DFT results

Within HSE06 hybrid DFT, the (100) face of Zn₂Ge₃O₈ in C2/m (film 14.4 angstroms in thickness) is found to have a mean nearest-neighbour distance of 1.878 Å, a distance between the top and bottom atomic planes of the slab of 12.49 Å and a shortest interatomic contact of 1.846 Å.
The (10-11) surface of W6Ag in R-3 (7.8 Å film) was studied in r2SCAN meta-GGA, where its mean nearest-neighbour distance equals 2.574 Å, its distance between the top and bottom atomic planes of the slab equals 6.905 Å and its shortest interatomic contact equals 2.469 Å.
The (110) face of LaSO in Cmce (film 10.7 angstroms in thickness) was studied in r2SCAN meta-GGA, where its mean nearest-neighbour distance equals 2.217 Å, its distance between the top and bottom atomic planes of the slab equals 9.956 Å and its shortest interatomic contact equals 2.090 Å.
Within r2SCAN meta-GGA, the (100) face of CuIrMg₃ in Cmcm (film 6.7 angstroms in thickness) (remark: doubtful: the cell's symmetry or starting geometry may have kept it from a lower structure) is found to have a mean nearest-neighbour distance of 2.592 Å, a distance between the top and bottom atomic planes of the slab of 4.992 Å and a shortest interatomic contact of 2.474 Å.
Within DFT (PBEsol), the (100) face of CdBaAsF in P4/nmm (film 8.8 angstroms in thickness) is found to have a mean nearest-neighbour distance of 2.602 Å, a distance between the top and bottom atomic planes of the slab of 6.749 Å and a shortest interatomic contact of 2.518 Å.
Within r2SCAN meta-GGA, the (101̄0) face of GaScMg in P6̄2m (film 18.1 angstroms in thickness) is found to have a mean nearest-neighbour distance of 2.761 Å, a distance between the top and bottom atomic planes of the slab of 16.86 Å and a shortest interatomic contact of 2.656 Å.
Within r2SCAN meta-GGA, the (112̄0) face of AlNb₄C₂P in P6̄m2 (film 6.4 angstroms in thickness) is found to have a mean nearest-neighbour distance of 2.238 Å, a distance between the top and bottom atomic planes of the slab of 5.482 Å and a shortest interatomic contact of 2.075 Å.
Within r2SCAN meta-GGA, the (11-20) surface of ZrNb2MoN4 in P3m1 (6.0 Å film) is found to have a mean nearest-neighbour distance of 2.061 Å, a distance between the top and bottom atomic planes of the slab of 4.652 Å and a shortest interatomic contact of 1.961 Å.
Within DFT (PBEsol), the (001) face of Al₆Fe₅ in Immm (film 11.8 angstroms in thickness) is found to have a mean nearest-neighbour distance of 2.420 Å, a distance between the top and bottom atomic planes of the slab of 10.09 Å and a shortest interatomic contact of 2.367 Å.
Within DFT (PBEsol), the (112̄0) face of Ni₃PdPt₂ in P3m1 (film 4.0 angstroms in thickness) is found to have a mean nearest-neighbour distance of 2.432 Å, a distance between the top and bottom atomic planes of the slab of 2.660 Å and a shortest interatomic contact of 2.223 Å.
Within r2SCAN meta-GGA, the (100) face of NiLaGe in P4/nmm (film 10.5 angstroms in thickness) is found to have a mean nearest-neighbour distance of 2.547 Å, a distance between the top and bottom atomic planes of the slab of 8.742 Å and a shortest interatomic contact of 2.372 Å.
The (001) face of tetragonal sodium thioantimonate (film 10.8 angstroms in thickness) was studied in HSE06 hybrid DFT, where its mean nearest-neighbour distance equals 2.553 Å, its distance between the top and bottom atomic planes of the slab equals 10.10 Å and its shortest interatomic contact equals 2.327 Å.
The (110) surface of AuNiSb in F-43m (6.4 Å film) was studied in r2SCAN meta-GGA, where its mean nearest-neighbour distance equals 2.569 Å, its distance between the top and bottom atomic planes of the slab equals 4.318 Å and its shortest interatomic contact equals 2.535 Å.
The (010) surface of ZrTa2C3 in C2/c (4.8 Å film) was studied in r2SCAN meta-GGA, where its mean nearest-neighbour distance equals 2.163 Å, its distance between the top and bottom atomic planes of the slab equals 3.275 Å and its shortest interatomic contact equals 2.072 Å.
A (110) film of In₂Te (thickness ~12 Å, Ag replacing the outermost In atoms) was studied in DFT (PBEsol), where its mean nearest-neighbour distance equals 2.884 Å, its geometric thickness (center to center of the outermost atoms) equals 11.63 Å and its nearest-neighbour distance from a substitution site to the rest of the slab equals 2.768 Å.
The (100) face of MoZrHf in I4mm (film 6.7 angstroms in thickness) was studied in r2SCAN meta-GGA, where its mean nearest-neighbour distance equals 2.699 Å, its distance between the top and bottom atomic planes of the slab equals 5.058 Å and its shortest interatomic contact equals 2.649 Å.
Within HSE06 hybrid DFT, the (112̄0) face of ordered ZnS₀.₂₅Se₀.₇₅ in P3m1 (film 3.9 angstroms in thickness) is found to have a mean nearest-neighbour distance of 2.337 Å, a distance between the top and bottom atomic planes of the slab of 2.395 Å and a shortest interatomic contact of 2.258 Å.
Within r2SCAN meta-GGA, the (001) face of Ag₈Cr in I4/mmm (film 4.1 angstroms in thickness) is found to have a mean nearest-neighbour distance of 2.852 Å, a distance between the top and bottom atomic planes of the slab of 1.998 Å and a shortest interatomic contact of 2.850 Å.
Within r2SCAN meta-GGA, the (101) surface of Hf2Ge in I4/mcm (4.1 Å film) is found to have a mean nearest-neighbour distance of 2.769 Å, a distance between the top and bottom atomic planes of the slab of 2.532 Å and a shortest interatomic contact of 2.754 Å.
Within r2SCAN meta-GGA, the (110) face of PtRhFeMg in F4̄3m (film 4.3 angstroms in thickness) is found to have a mean nearest-neighbour distance of 2.548 Å, a distance between the top and bottom atomic planes of the slab of 2.873 Å and a shortest interatomic contact of 2.475 Å.
The (001) surface of CaSe2O5 in C2/c (13.4 Å film) was studied in HSE06 hybrid DFT, where its mean nearest-neighbour distance equals 1.753 Å, its distance between the top and bottom atomic planes of the slab equals 12.67 Å and its shortest interatomic contact equals 1.640 Å.
Within r2SCAN+D3(BJ), a sheet of NbSiSe in P4/nmm (2-layer-thick film) is found to have a mean nearest-neighbour distance of 2.584 Å, a geometric thickness (center to center of the outermost atoms) of 15.81 Å and an average interlayer spacing of 9.370 Å.
Within r2SCAN meta-GGA, the (001) face of Nb₂Hf₃C₃N₂ in I4/mmm (film 11.3 angstroms in thickness) is found to have a mean nearest-neighbour distance of 2.221 Å, a distance between the top and bottom atomic planes of the slab of 9.262 Å and a shortest interatomic contact of 2.154 Å.
Within r2SCAN meta-GGA, the (0001) face of AlTaSi in P3₂12 (film 9.0 angstroms in thickness) is found to have a mean nearest-neighbour distance of 2.614 Å, a distance between the top and bottom atomic planes of the slab of 6.768 Å and a shortest interatomic contact of 2.590 Å.
Within r2SCAN meta-GGA, the (110) face of Ni₂TaHf₃ in Fmm2 (film 8.8 angstroms in thickness) is found to have a mean nearest-neighbour distance of 2.572 Å, a distance between the top and bottom atomic planes of the slab of 7.712 Å and a shortest interatomic contact of 2.516 Å.
The (100) face of Zn₂Hg₂CdSe₅ in Imm2 (film 6.2 angstroms in thickness) was studied in HSE06 hybrid DFT, where its mean nearest-neighbour distance equals 2.527 Å, its distance between the top and bottom atomic planes of the slab equals 4.701 Å and its shortest interatomic contact equals 2.431 Å.
Within DFT (PBEsol), a (001) film of VTi₂HfO₈ (≈10-Å-thick layer with the outermost O substituted by Se, indices in the ordered crystal's lattice basis) is found to have a mean nearest-neighbour distance of 1.977 Å, a geometric thickness (center to center of the outermost atoms) of 10.80 Å and a nearest-neighbour distance from a substitution site to the rest of the slab of 2.542 Å.
Within r2SCAN meta-GGA, the (100) surface of SrPtZn in P4/nmm (4.3 Å film) is found to have a mean nearest-neighbour distance of 2.690 Å, a distance between the top and bottom atomic planes of the slab of 2.604 Å and a shortest interatomic contact of 2.510 Å.
Within r2SCAN meta-GGA, the (110) face of MoTa in I4/mmm (film 4.8 angstroms in thickness) is found to have a mean nearest-neighbour distance of 2.623 Å, a distance between the top and bottom atomic planes of the slab of 2.965 Å and a shortest interatomic contact of 2.582 Å.
Within r2SCAN meta-GGA, the (001) face of Sn₂PdLa in Cmcm (film 6.9 angstroms in thickness) is found to have a mean nearest-neighbour distance of 2.837 Å, a distance between the top and bottom atomic planes of the slab of 5.095 Å and a shortest interatomic contact of 2.637 Å.
Within r2SCAN meta-GGA, the (0001) surface of W3Mo2 in R-3m (9.1 Å film) is found to have a mean nearest-neighbour distance of 2.566 Å, a distance between the top and bottom atomic planes of the slab of 7.613 Å and a shortest interatomic contact of 2.453 Å.
The (010) face of Zn₃Hg₂Se₄Te in R3m (film 4.2 angstroms in thickness) was studied in HSE06 hybrid DFT, where its mean nearest-neighbour distance equals 2.469 Å, its distance between the top and bottom atomic planes of the slab equals 2.722 Å and its shortest interatomic contact equals 2.383 Å.